DFT (LDA) run on YZnGa (P63mc), at 12 GPa finished: density of states within about 0.2 eV of the Fermi level = 0.145 states/eV per atom
DFT-PBEsol run on MnV3P2 (I4mm) finished: density of states within about 0.2 eV of the Fermi level = 0.814 states/eV per atom, spin polarisation near the Fermi level = -11.44 %, elastic constant C11 = 210.1 GPa, elastic constant C12 = 209.8 GPa, elastic constant C13 = 122.4 GPa, elastic constant C33 = 407.1 GPa
WC run on HfRuRhGa (F-43m) finished: density of states within about 0.2 eV of the Fermi level = 0.096 states/eV per atom
vdW-DF-cx run on L12 Pt3Ge finished: density of states within about 0.2 eV of the Fermi level = 0.384 states/eV per atom, mean Fermi velocity = 3.236 10⁵ m/s
SOGGA run on Hf5Te (C2/m) finished: density of states within about 0.2 eV of the Fermi level = 0.973 states/eV per atom
rSCAN run on HfCu2Zn (Fm-3m) finished: density of states within about 0.2 eV of the Fermi level = 0.303 states/eV per atom, mean Fermi velocity = 6.451 10⁵ m/s
HSE12s run on Au3ZnGa2 (P4/mmm), on the lattice of Ir3ZnGa2 finished: density of states within about 0.2 eV of the Fermi level = 0.163 states/eV per atom
DFT-PBEsol run on LaYRu2Si2 (P4mm) finished: density of states within about 0.2 eV of the Fermi level = 0.732 states/eV per atom, shear modulus (Hill average) = 50.67 GPa, Young's modulus (Hill average) = 128.4 GPa, elastic constant C11 = 205.4 GPa, elastic constant C12 = 75.08 GPa, elastic constant C13 = 53.52 GPa